{"compound": "a-InGaZnO₄ obtained at a quenching rate of 270 K ps⁻¹", "system": "Ga atom (bonded to 4 O; 3.15 Å from the defect) at interstitial H (charge -1; as H on metal; nearest metals Zn at 1.6 Å, Zn at 2.0 Å, In at 2.7 Å, Ga at 2.8 Å and Zn at 3.1 Å)", "method": "HSE06 on r2SCAN geometries", "remark": "such values missed their lab check; a learned potential made the glass; usually not the lowest form at this charge; includes a lasting rearrangement of the glass", "nuclear quadrupole coupling constant C_Q of ⁷¹Ga [MHz]": -21.3}
{"compound": "Ga₂O₃ in the amorphous phase", "system": "Ga atom (bonded to 5 O at 1.81 to 2.15 Å), pristine, quenched model 3", "method": "r2SCAN with semicore states", "remark": "such values missed their lab check; a learned potential made the glass", "nuclear quadrupole coupling constant C_Q of ⁷¹Ga [MHz]": -26.0}
{"compound": "amorphous In-Ga-Zn-O (In:Ga:Zn = 1:4:1)", "system": "Ga atom (bonded to 4 O; 3.13 Å from the defect) at an O vacancy holding one H (charge +1; as H on metal; the missing O was bonded to 1 In and 2 Ga; nearest metals Zn at 2.0 Å, In at 2.3 Å, Ga at 2.7 Å, Ga at 3.1 Å and Ga at 3.4 Å)", "method": "r2SCAN", "remark": "such values missed their lab check; a learned potential made the glass; includes a lasting rearrangement of the glass", "nuclear quadrupole coupling constant C_Q of ⁷¹Ga [MHz]": 13.4, "quadrupolar asymmetry": 0.51}
{"compound": "amorphous In-Ga-Zn-O (In:Ga:Zn = 3:1:2)", "system": "Ga atom (bonded to 5 O; 2.43 Å from the defect) at an O vacancy holding two H (charge +2; as one H on metal and a hydroxyl; the missing O was bonded to 2 In and 1 Ga; nearest metals In at 2.1 Å, In at 2.4 Å, Ga at 2.4 Å, Ga at 3.2 Å and Zn at 3.5 Å)", "method": "LAK on r2SCAN geometries", "remark": "such values missed their lab check; a learned potential made the glass", "nuclear quadrupole coupling constant C_Q of ⁷¹Ga [MHz]": 19.4}
{"compound": "amorphous In-Ga-Zn oxide (In:Ga:Zn = 4:1:1)", "system": "Ga atom (bonded to 4 O; 3.94 Å from the defect) at an O vacancy holding two H (charge +2; as one H on metal and a hydroxyl; the missing O was bonded to 3 In and 1 Ga; nearest metals In at 2.2 Å, In at 2.2 Å, In at 2.3 Å, Ga at 2.4 Å and In at 3.1 Å)", "method": "LAK on r2SCAN geometries", "remark": "such values missed their lab check; a learned potential made the glass", "nuclear quadrupole coupling constant C_Q of ⁷¹Ga [MHz]": 12.9}
{"compound": "amorphous In-Ga-Zn-O (In:Ga:Zn = 4:2:3)", "system": "Ga atom (bonded to 4 O; 3.32 Å from the defect) at an O vacancy (charge 0; the missing O was bonded to 3 In and 1 Zn; nearest metals In at 1.9 Å, In at 2.2 Å, Zn at 2.3 Å, In at 2.3 Å and Zn at 3.2 Å)", "method": "HSE06 on r2SCAN geometries", "remark": "such values missed their lab check; a learned potential made the glass; it may ionize in a larger cell", "nuclear quadrupole coupling constant C_Q of ⁷¹Ga [MHz]": 18.4}